Calculated properties

Task: estimate the HSE06 result for the iron–boron complex (Fe_Ga–B_Ga) in α-GaN (charge +1, spin 3, about C1 symmetry, nucleus: Ga with 4 N at 1.95 to 1.96 Å, 3.23 Å from the atom with the most spin) (remark: a state with opposed spins is lower; not HSE06's ground state; the isotropic part lacks core polarization).
Answer: gallium-69 hyperfine parameter along the principal axis of weakest coupling 4.40 MHz, middle principal value of A(⁶⁹Ga) by magnitude 5.10 MHz and ⁶⁹Ga principal hyperfine coupling constant (largest in magnitude) 7.28 MHz

Task: estimate the HSE06 result for zirconium substituting for gallium (Zr_Ga) in zinc blende AsGa (charge 0, spin 1/2, about D2 symmetry, nucleus: Ga with 4 As at 2.45 Å, 8.03 Å from the atom with the most spin, mean of 4 alike) (remark: the isotropic part lacks core polarization).
Answer: gallium-69 hyperfine parameter along the principal axis of weakest coupling 4.43 MHz, middle principal value of A(⁶⁹Ga) by magnitude 4.49 MHz and ⁶⁹Ga principal hyperfine coupling constant (largest in magnitude) 4.99 MHz

Q: What does HSE06 give for a vacancy of O next to a vacancy of O in β-Ga2O3 (space group C2/m) (charge +1, spin 1/2, on the O site with 3 Ga at a mean 1.91 Å and the O site with 3 Ga at a mean 1.87 Å, about C1 symmetry, nucleus: Ga with 3 O at 1.87 to 1.91 Å and 1 Ga at 2.56 Å, 2.56 Å from the atom with the most spin) (remark: this charge is never the stable one; the isotropic part lacks core polarization)?
A: The gallium-69 hyperfine parameter along the principal axis of weakest coupling is 853 MHz, the middle principal value of A(⁶⁹Ga) by magnitude is 858 MHz and the ⁶⁹Ga principal hyperfine coupling constant (largest in magnitude) is 937 MHz.